DFT results

Crystal, Space group, Method, Calculated spin-resolved band gap (one channel) [eV]
CuMnCrS₄, Imma, hybrid DFT (HSE06), 1.42
RbMnThSe3, Cmcm, hybrid DFT (HSE06), 2.75
Rb₃Ag₂PdF₉, P-3m1, hybrid DFT (HSE06), 2.54
NaPu₅Cl₁₂, C2/m, hybrid DFT (HSE06), 6.35
Sr₂YPdO₆, Fm-3m, hybrid DFT (HSE06), 3.93